Calculated properties

Formula  Symmetry  Method  Remark  Highest phonon wavenumber at q = 0 (without LO–TO splitting) [cm⁻¹]
Al<sub>4</sub>InP<sub>5</sub>  I-4m2  DFT (PBEsol)  without LO-TO splitting  462
InGa5P6  P31m  PET-OMAD-S (machine-learned potential)  without LO-TO splitting  372